DFT results

| Crystal | Space group | System | Method | Remark | Result | lab value |
|---|---|---|---|---|---|---|
| InSbSTe2 | - | ultrathin sheet | r²SCAN | - | computed band gap 0.69 eV | - |
| ordered GaSe0.5S0.5 | - | ultrathin sheet, -1% biaxial strain in its plane | PET-OMat-S (machine-learned potential) | - | ΔE vs. the undeformed cell 1.775 meV per atom; mean in-plane stress (σxx + σyy)/2 (negative in compression) -0.970 N/m | - |
| CoFe | No. 65 | - | revPBE | - | electronic DOS in a window of about ±0.2 eV centered on the Fermi energy 0.816 states/eV per atom; mean magnitude of the group velocity on the Fermi surface 3.834 10⁵ m/s; degree of spin polarisation around EF -60.90 %; max. atomic spin moment ms 2.613 μB | CoFe (Pm-3m): ordered moment 2.8 μB (for Fe, ordered alloy, approximate, neutron diffraction and magnetization) |
| YCuS2O8 | No. 38 | - | MACE-MPA-0 (machine-learned potential) | doubtful: it relaxed to a cell whose proportions differ from the given one's by over 8%; without LO-TO splitting | maximum zone-center phonon frequency (no LO-TO splitting) 1137 cm⁻¹ | - |
| LuScSi2O7 | C2 | +1.2% biaxial strain in the (100) plane | PBEsol | - | computed minimum direct band gap 4.782 eV | - |
| Cs2OsBr6 | Fm-3m | - | LDA | - | net magnetic moment μ 0.23 Bohr magnetons per atom | - |
| ZnSn3O4 | No. 99 | - | LDA | - | electron effective mass m* 0.57 m_0 | - |
| fluorite-type PtSn2 | No. 225 | - | PBE | without LO-TO splitting | maximum zone-center phonon frequency (no LO-TO splitting) 135 cm⁻¹ | - |